Compound; Symmetry; Theory; Remark; Computed blueshift of the absorption onset from the bandgap [eV]; Absorption threshold for vertical transitions at α = 10 μm⁻¹ [eV]; α_dir(589 nm) [per μm]; Limiting efficiency of a 0.5-micrometre-thick solar cell based on the direct absorption spectrum [%]
VTiTlO6; No. 102; r2SCAN shifted to the HSE06 gap; -; 0.48; 2.63; 0.015; 11.7
NpBr4F; No. 87; r2SCAN+rVV10 shifted to the HSE06 gap; -; 0.16; 2.11; 9.8; 24.0
Nb2Fe2BaO9; No. 42; r2SCAN+U shifted to the HSE06 gap; -; 0.51; 3.83; 0.00; 3.0
KLiMnBr6; P312; r2SCAN+U+rVV10 shifted to the HSE06 gap; -; 0.19; 1.55; 20; 27.3
CuGdO3; No. 167; r2SCAN shifted to the HSE06 gap; -; 0.31; 2.48; 0.00; 12.7
URb2CsF6; No. 146; r2SCAN+U shifted to the HSE06 gap; -; 1.69; 3.76; 0.32; 8.4
SnTeSe4; No. 12; r2SCAN+rVV10 shifted to the HSE06 gap; -; 0.86; 1.60; 29; 6.7
TbRb2SbTe4; No. 10; r2SCAN+rVV10 shifted to the HSE06 gap; 4f levels left out; 0.19; 2.24; 2.1; 22.0